{"compound": "GaAg2BSe4", "space_group": "I-4, No. 82", "method": "optB88-vdW", "computed energy band gap [eV]": 0.84}